B2 NiAl / HSE03 / D(E) averaged from about 0.2 eV below to about 0.2 eV above EF 0.318 states/eV per atom / Fermi-surface average of vF 9.090 10⁵ m/s
B19 VPt (Pmma), +4.5% uniaxial strain along [001], other dimensions held / r2SCAN / calculated energy band gap 0.00 eV
Hf2Nb4CN5 (P3m1, no. 156) / HISS+SOC / calculated energy band gap 0.00 eV
MgZn3TeSe3 (Pm), on the lattice of CdZn3TeSe3 / HSE06 / calculated direct band gap 2.039 eV
RuPt5Al6 (C2/m) / optB88-vdW (remark: doubtful: it includes the strain energy of another functional's geometry) / energy relative to the composition-weighted average of RuAl and PtAl in their Pm-3m forms -40.97 meV atom⁻¹
B2 TiCo (Pm-3m, no. 221), +2% biaxial strain in the (110) plane / PET-OMat-S (machine-learned potential) / lowest q = 0 optical phonon frequency ν_opt (minus sign if imaginary) 198.8 1/cm
Cr2MoSi (Ama2, no. 40) / LDA / E_form -0.33 eV per atom
MoSiSb (I4mm) / r2SCAN / E_form 0.13 eV per atom
MnAlTe (F-43m, no. 216) / r2SCAN (remark: not the ground state) / E_form 0.38 eV per atom
BaBePH (P3m1, no. 156) / MACE-MPA-0 (machine-learned potential) / lowest q = 0 optical phonon frequency ν_opt (minus sign if imaginary) 158.8 1/cm
SnSi4C5 (P3m1) / PET-MAD-S 1.6 (machine-learned potential) / lowest q = 0 optical phonon frequency ν_opt (minus sign if imaginary) 104.1 1/cm / lattice thermal conductivity (κxx + κyy + κzz)/3 at 300 K 145.6 W m⁻¹ K⁻¹ / κ_lat ⊥ c at 300 K 186.8 W m⁻¹ K⁻¹ / c-axis phonon thermal conductivity κph at T = 300 K 63.15 W m⁻¹ K⁻¹ / average lattice thermal conductivity of the isotopically pure crystal at 300 K 179.6 W m⁻¹ K⁻¹
LiVF6 (C2/m, no. 12), -1.2% uniaxial strain along [001] / r²SCAN+D3(BJ) / static dielectric constant ε0 7.2
Ta2V2CN3 (Pmm2, no. 25) / MACE-MPA-0 (machine-learned potential) / E_form -0.78 eV per atom
Cu2ZnSnS4 (I-4, no. 82), +2.4% biaxial strain in the (001) plane / r2SCAN / lattice constant a 5.544 angstrom / lattice parameter c 10.50 angstrom / ρ_calc 4.523 g/cm^3 / average nearest-neighbour interatomic distance 2.338 angstrom / minimum first-shell distance around Sn 2.449 angstrom / maximum first-shell Sn–neighbour separation r_max 2.449 angstrom; vs experiment: unstrained Cu2ZnSnS4 (I-4): a = 5.419, c = 10.854 Å (powder, stoichiometric, cooled at 1 K/h); unstrained Cu2ZnSnS4 (tetragonal, I-4): density = 4.49 g/cm³ (directly measured density)
WIrCu (P4/nmm, no. 129), on the lattice of RuIrCu / r2SCAN / average nearest-neighbour interatomic distance 2.555 angstrom / mean bond length between the W site and its 12 nearest neighbours 2.745 angstrom
Pt3Cu2 (R-3m, no. 166), at 4 GPa / PET-OMat-S (machine-learned potential) / lowest q = 0 optical phonon frequency ν_opt (minus sign if imaginary) 42.78 1/cm
NbSi2 (Cmcm, no. 63) / LDA / D(E) averaged from about 0.2 eV below to about 0.2 eV above EF 0.417 states/eV per atom
CsK2AgO2 (I4/mmm) / PBEsol / lowest q = 0 optical phonon frequency ν_opt (minus sign if imaginary) 58.00 1/cm / lattice thermal conductivity (κxx + κyy + κzz)/3 at 300 K 1.109 W m⁻¹ K⁻¹ / κ_lat ⊥ c at 300 K 1.054 W m⁻¹ K⁻¹ / c-axis phonon thermal conductivity κph at T = 300 K 1.217 W m⁻¹ K⁻¹ / average lattice thermal conductivity of the isotopically pure crystal at 300 K 1.112 W m⁻¹ K⁻¹ / mean high-frequency relative permittivity 3.743
MgTiCuPt (F-43m, no. 216) / MACE-MPA-0 (machine-learned potential) / Hill shear modulus 35.70 GPa / VRH Young's modulus 97.59 GPa / Poisson's ratio (Hill) 0.367 / longitudinal wave speed cL in a polycrystal 4.359 km s⁻¹ / polycrystalline transverse sound velocity 1.999 km s⁻¹ / elastic Debye temperature θD 269.7 K
Nb6RhAu (Pm-3, no. 200) / PET-OMAD-S (machine-learned potential) / K0 182 GPa
Pb2SnSSe2 (P-3m1) / PBEsol / Hill shear modulus 31.85 GPa / VRH Young's modulus 80.46 GPa / elastic constant C11 97.04 GPa / elastic constant C12 28.76 GPa / elastic constant C13 44.03 GPa / elastic constant C33 81.63 GPa
SrNiLiGa (R3m) / r2SCAN / cell volume per atom 20.9 Å³ per atom
NaAgSe (P6_3/mmc, no. 194) / HSE06 / cell volume per atom 22.8 Å³ per atom
Mo3AlNi2 (P3m1, no. 156) / HISS / cell volume per atom 13.7 Å³ per atom
ZrTe2 (R-3m, no. 166), +1.2% uniaxial strain along [11-20] / HSE06+D3(BJ) / D(E) averaged from about 0.2 eV below to about 0.2 eV above EF 0.192 states/eV per atom / Fermi-surface average of vF 5.789 10⁵ m/s / E_strain 0.907 meV atom⁻¹ / axial stress under uniaxial loading (tensile positive) 0.922 GPa
V2CGa MAX phase / LDA / cell volume per atom 11.3 Å³ per atom
In2AlP2As (P3m1), -3% biaxial strain in the (0001) plane / TM / calculated direct band gap 1.250 eV
PtAl3 (Cmcm, no. 63) / r2SCAN / electrical resistivity at 300 K 9.9 uOhm cm
CoPdGe2Si2 (R-3m, no. 166) / HSE06 / calculated energy band gap 0.00 eV
CsKRb2Mg4Sb4 (I4mm, no. 107) / PBEsol+D3(BJ) / direction-averaged hole mass mh (harmonic mean) 0.470 m₀ / energy relative to the composition-weighted average of CsRbMg2Sb2 and KRbMg2Sb2 in their P4mm forms 1.737 meV atom⁻¹
TiPdCu2 (Pmmn, no. 59) / PBEsol / D(E) averaged from about 0.2 eV below to about 0.2 eV above EF 0.623 states/eV per atom / Hill shear modulus 57.12 GPa / VRH Young's modulus 154.4 GPa / Poisson's ratio (Hill) 0.351 / longitudinal wave speed cL in a polycrystal 5.301 km s⁻¹ / polycrystalline transverse sound velocity 2.538 km s⁻¹
CaO3 (Aea2, no. 41) / r2SCAN / E_form -1.58 eV per atom